## Hf2IrAl8 in #123, neutral carbon interstitial defect, 33-atom cell, chemical potentials of the pure elements
DFT (PBEsol) results
formation energy: 0.7 eV

## Fe2PtNi in R-3m, (11-20) surface, 7.8 Å film
DFT (PBEsol) results
N(E) within ~0.2 eV of E_F: 0.956 states/eV per atom
spin polarization near E_F: -62.60 %
largest on-site spin moment: 3.001 Bohr magnetons

## La2Al2Ge in #63, (100) surface plane, 8.2 Å slab
r2SCAN+SOC results
remark: doubtful: the cells may differ in a second way, such as a distortion that only some of them made, so their differences needn't come from the stated change
surface energy per unit area: 1.0 J m-2

## SrRhGe3 in #107, (100) surface plane, 8.8 Å slab
DFT (PBEsol) results
surface energy per unit area: 1.0 J m-2

## Pd9CuSn2 in #123, indium substituting for palladium (site 1 of 4), 1/18 substitution
DFT (r2SCAN) results
N(E) within ~0.4 eV of E_F: 0.582 states/eV per atom

## Pd2Si (palladium silicide) in #157, nickel substituting for palladium (4-fold site), 1/18 substitution
PET-OMat-S (machine-learned potential) results
substitution energy E_sub: 0.3 eV

## Pd25Ge9 in #147, aluminum substituting for germanium (8-fold site), 1/9 substitution
DFT (PBEsol) results
substitution energy E_sub: -0.5 eV

## Y2CoZn in #123, (110) surface plane, 4.8 Å slab
hybrid DFT (HSE06) results
net magnetic moment μ: 0.3 μB/atom

## In5Al2P7 in #1, cadmium substituting for indium (site 3 of 5), 1/10 substitution
hybrid DFT (HSE06) results
computed largest eigenvalue gap in the neighborhood of the Fermi level: 1.806 eV
computed electronic gap between occupied and empty levels: 0.000 eV

## BaIr4Ge6 in #121, (001) surface plane, 4.5 Å slab
r2SCAN+rVV10+SOC results
WF: 4.9 eV

## Ta3VN4 in #187, neutral tantalum vacancy (site 2 of 2), 32-atom supercell
hybrid DFT (HSE06) results
remark: doubtful
net spin magnetisation per cell: 1 Bohr magnetons

## CoNiCu in #99
DFT (PBEsol) results
incompressibility: 209 GPa

## Sc6ZrSe8 in #139, tellurium substituting for selenium (6-fold site), 1/16 substitution
optPBE-vdW results
substitution energy E_sub: 1.4 eV

## CaMgP in #139, (100) surface plane, 6.1 Å slab
hybrid DFT (HSE06) results
remark: doubtful: it includes the strain energy of another functional's geometry
surface energy per unit area: 1.0 J m-2

## Fr2NiCl6 in #225, (110) surface plane, 10.9 Å slab
DFT (PBEsol) results
EA: 5.9 eV

## wurtzite cadmium oxide, (11-20) surface plane, 14.5 Å slab
hybrid DFT (HSE06) results
E_vac − E_VBM: 6.4 eV

## Li2Ga2SeTe3 in #5
MACE-MPA-0+D3(BJ) (machine-learned potential) results
θ_D from the mean sound velocity: 189.2 K

## Sr2AlNbO6 (strontium aluminum niobate) in #225, phosphorus substituting for aluminum, 1/4 substitution
PBEsol+DMFT results
largest local d moment surviving at long times in the paramagnet: 0.478 Bohr magnetons
max. instantaneous d moment: 1.470 Bohr magnetons

## Ca2Sr6NiPd in #38
hybrid DFT (HSE06) results
enthalpy of formation: -0.2 eV/atom

## NaY3SiS7 in #173, neutral silicon self-interstitial, 24-atom cell, chemical potentials of the pure elements
SCAN results
remark: doubtful: it includes the strain energy of another functional's geometry
formation energy: 3.9 eV

## Zr6Zn5In in #71
SevenNet-l3i5 (machine-learned potential) results
lowest q = 0 optical phonon frequency ν_opt (minus sign if imaginary): 65.78 1/cm

## In3GaAl2P6 in #6, neutral phosphorus vacancy (site 2 of 6), 24-atom supercell
TM results
computed electronic gap between occupied and empty levels: 0.000 eV

## Rb2RuCl5Br in #107, (100) surface plane, 7.0 Å slab
DFT (r2SCAN) results
net magnetic moment μ: 0.2 μB/atom

## ZrCuGa in #187, (11-20) surface plane, 8.3 Å slab
DFT (PBEsol) results
remark: doubtful: the cells may differ in a second way, such as a distortion that only some of them made, so their differences needn't come from the stated change
N(E) within ~0.2 eV of E_F: 0.859 states/eV per atom